DFT results

Task: estimate the LAK on r²SCAN geometries result for an In atom (bonded to 6 O; 3.61 Å from the defect) at an O vacancy holding one H (charge -1; as H on metal; the missing O was bonded to 1 In and 3 Zn; nearest metals Zn at 1.5 Å, Zn at 1.7 Å, Zn at 1.8 Å, Zn at 2.6 Å and Zn at 2.9 Å) in a-InZnO (In:Zn = 1:3) (remark: such values missed their lab check, which had only other elements; a learned potential made the glass; metals trap two of the electrons, and in HSE06 such forms are almost never as stable as charge +1).
Answer: quadrupole coupling C_Q of ¹¹⁵In 143 MHz

Task: estimate the HSE06 on r²SCAN geometries result for an In atom (bonded to 5 O; to 6 O without the defect; 2.64 Å from the defect) at an O vacancy (charge +2; the missing O was bonded to 2 In and 1 Zn; nearest metals Zn at 2.0 Å, In at 2.0 Å, In at 2.6 Å, Ga at 3.1 Å and Ga at 3.2 Å) in amorphous InGaZnO4 (cooled at 270 K/ps) (remark: such values missed their lab check, which had only other elements; a learned potential made the glass).
Answer: quadrupole coupling C_Q of ¹¹⁵In 184 MHz

Q: What does HSE06 on r²SCAN geometries give for an In atom (bonded to 6 O; to 5 O without the defect; 2.41 Å from the defect) at interstitial H (charge +1; as a hydroxyl; nearest metals In at 2.4 Å, In at 2.6 Å, Ga at 2.7 Å, In at 3.1 Å and In at 3.3 Å) in non-crystalline In–Ga–Zn oxide with [In]:[Ga]:[Zn] = 2:2:1 (remark: such values missed their lab check, which had only other elements; a learned potential made the glass; includes a lasting rearrangement of the glass)?
A: The quadrupole coupling C_Q of ¹¹⁵In is -129 MHz.

Q: What does DFT-r2SCAN give for an In atom (bonded to 4 O; to 5 O without the defect; 2.53 Å from the defect) at an O vacancy (charge +2; the missing O was bonded to 3 In and 1 Ga; nearest metals In at 2.1 Å, In at 2.5 Å, In at 2.5 Å, Ga at 2.8 Å and Ga at 3.7 Å) in non-crystalline In–Ga–Zn oxide with [In]:[Ga]:[Zn] = 3:2:1 (remark: such values missed their lab check, which had only other elements; a learned potential made the glass)?
A: The quadrupole coupling C_Q of ¹¹⁵In is 228 MHz and the field-gradient asymmetry η is 0.61.

Task: estimate the HSE06 on r²SCAN geometries result for an In atom (bonded to 6 O; to 5 O without the defect; 2.59 Å from the defect) at interstitial H (charge +1; as a hydroxyl; nearest metals In at 2.6 Å, In at 2.6 Å, In at 2.7 Å, In at 2.8 Å and In at 2.8 Å) in a-InZnO (In:Zn = 1:1) (remark: such values missed their lab check, which had only other elements; a learned potential made the glass; includes a lasting rearrangement of the glass).
Answer: quadrupole coupling C_Q of ¹¹⁵In -224 MHz

Q: What does LAK on r²SCAN geometries give for an In atom (bonded to 5 O; 2.32 Å from the defect) at an O vacancy (charge +2; the missing O was bonded to 4 In; nearest metals In at 2.0 Å, In at 2.2 Å, In at 2.3 Å, In at 3.0 Å and Ga at 3.2 Å) in amorphous In-Ga oxide (In:Ga = 3:1) (remark: such values missed their lab check, which had only other elements; a learned potential made the glass)?
A: The quadrupole coupling C_Q of ¹¹⁵In is 162 MHz.

Q: What does HSE06 on r²SCAN geometries give for an In atom (bonded to 5 O at 2.08 to 2.24 Å) (the lower in coupling of 2 such) in a-InZnO (In:Zn = 5:1) (defect-free, melt-quenched sample 2) (remark: such values missed their lab check, which had only other elements; a learned potential made the glass)?
A: The quadrupole coupling C_Q of ¹¹⁵In is 257 MHz.

Task: estimate the LAK on r²SCAN geometries result for an In atom (bonded to 5 O and 1 H; to 6 O without the defect; 1.92 Å from the defect) at an O vacancy holding one H (charge -1; as H on metal; the missing O was bonded to 1 In, 2 Ga and 1 Zn; nearest metals Ga at 1.7 Å, Ga at 1.7 Å, Zn at 1.9 Å, In at 2.6 Å and Ga at 3.2 Å) in non-crystalline In–Ga–Zn oxide with [In]:[Ga]:[Zn] = 1:3:6 (remark: such values missed their lab check, which had only other elements; a learned potential made the glass; metals trap two of the electrons, and in HSE06 such forms are almost never as stable as charge +1).
Answer: quadrupole coupling C_Q of ¹¹⁵In -233 MHz

Q: What does DFT-r2SCAN give for an In atom (bonded to 5 O; 3.13 Å from the defect) at interstitial H (charge +1; as a hydroxyl; nearest metals Zn at 2.4 Å, Zn at 2.4 Å, Zn at 2.6 Å, Zn at 2.7 Å and Zn at 2.7 Å) in amorphous In-Zn oxide (In:Zn = 1:5) (remark: such values missed their lab check, which had only other elements; a learned potential made the glass)?
A: The quadrupole coupling C_Q of ¹¹⁵In is 170 MHz and the field-gradient asymmetry η is 0.28.

Task: estimate the LAK on r²SCAN geometries result for an In atom (bonded to 5 O; 3.83 Å from the defect) at an O vacancy (charge 0; the missing O was bonded to 3 In; nearest metals In at 1.7 Å, In at 2.0 Å, In at 2.6 Å, In at 3.8 Å and In at 3.8 Å) in glassy In2O3 (remark: such values missed their lab check, which had only other elements; a learned potential made the glass; it may ionize in a larger cell).
Answer: quadrupole coupling C_Q of ¹¹⁵In 208 MHz

Q: What does DFT-r2SCAN give for an In atom (bonded to 5 O at 2.10 to 2.28 Å) in a-InZnO (In:Zn = 2:1) (defect-free, melt-quenched sample 2) (remark: such values missed their lab check, which had only other elements; a learned potential made the glass)?
A: The quadrupole coupling C_Q of ¹¹⁵In is 303 MHz and the field-gradient asymmetry η is 0.63.

Task: estimate the LAK on r²SCAN geometries result for an In atom (bonded to 4 O; to 5 O without the defect; 2.50 Å from the defect) at an O vacancy holding one H (charge +1; as H on metal; the missing O was bonded to 1 In, 1 Ga and 2 Zn; nearest metals Ga at 1.9 Å, Zn at 2.0 Å, In at 2.5 Å, Zn at 2.6 Å and Zn at 3.3 Å) in non-crystalline In–Ga–Zn oxide with [In]:[Ga]:[Zn] = 1:1:4 (remark: such values missed their lab check, which had only other elements; a learned potential made the glass).
Answer: quadrupole coupling C_Q of ¹¹⁵In -210 MHz